DFT results

Sr4CaAg2 (P21/m) / r2SCAN / calculated band gap E_g 0.0 eV
O6 Ra2 Sn1 Yb1 (#225) / HSE06 / calculated band gap E_g 0.0 eV
Ba2 Ir7 O18 (#2) / HSE06 / calculated band gap E_g 0.8 eV
Cl6 Cs1 Sb1 Tl2 (#146) / HSE06 / calculated band gap E_g 3.9 eV
O6 Rh1 Sr3 Yb1 (#167) / HSE06 / calculated band gap E_g 3.6 eV
Cu4InGe (F-43m) / r2SCAN / calculated band gap E_g 0.0 eV
Br2 Ge1 Se1 (#52) / HSE06 / calculated band gap E_g 3.0 eV
La1 O4 Y1 (#8) / HSE06 / calculated band gap E_g 5.5 eV
Ca1 Fe2 H1 O9 P2 (#55) / HSE06 / calculated band gap E_g 1.1 eV
Br3 I4 Nb3 Se1 (#156) / r²SCAN+rVV10 / calculated band gap E_g 0.9 eV
F4 H1 K1 O1 Te1 (#4) / HSE06 / calculated band gap E_g 6.8 eV
Na8 O18 Pb1 Si6 (#166) / r2SCAN / calculated band gap E_g 3.2 eV
Cu1 Mg4 O5 (#12) / HSE06 / calculated band gap E_g 3.6 eV
Co1 Ir3 (#59) / HSE06 / calculated band gap E_g 0.0 eV
Ba2 In12 Pt7 (#174) / r2SCAN / calculated band gap E_g 0.0 eV
Br5 Cl1 Cs2 Nb1 (#107) / r²SCAN+rVV10 / calculated band gap E_g 0.4 eV
Na2BiAsSe4 (P2/m) / HSE06 / calculated band gap E_g 1.2 eV
Au2 Sn1 Te3 (#164) / HSE06 / calculated band gap E_g 0.0 eV
Ba3 H12 Ir2 (#164) / HSE06 / calculated band gap E_g 4.4 eV
Mo4 Nd2 O15 (#2) / r2SCAN (remark: 4f levels left out) / calculated band gap E_g 3.4 eV
Br6 Cr1 Tl3 (#14) / r²SCAN+U+rVV10 / calculated band gap E_g 1.6 eV
Ag2 Cs1 F7 (#15) / HSE06 / calculated band gap E_g 3.0 eV
Nb2 Se4 Ta1 Te2 (#156) / HSE06 / calculated band gap E_g 0.0 eV
Ca2 H6 Ru1 (#225) / HSE06 / calculated band gap E_g 3.9 eV
RbDy(CO3)2 (C2/c) / HSE06 (remark: 4f levels left out) / calculated band gap E_g 6.3 eV
Cu2 Fr2 Hf1 Se4 (#21) / HSE06 / calculated band gap E_g 2.7 eV
Fe1 Mg5 O6 (#12) / HSE06 / calculated band gap E_g 3.7 eV
Co4 Hf1 Ni1 (#216) / HSE06 / calculated band gap E_g 0.0 eV
O6 Sr2 Ta1 Zn1 (#12) / HSE06 / calculated band gap E_g 0.0 eV
Ag2 Cu1 Pd6 (#69) / r2SCAN / calculated band gap E_g 0.0 eV
Pb6 Po1 Se5 (#12) / r²SCAN+rVV10 / calculated band gap E_g 0.5 eV
C₁₈H₁₄Cl₄N₂O₆ (#2) / HSE06 / calculated band gap E_g 3.1 eV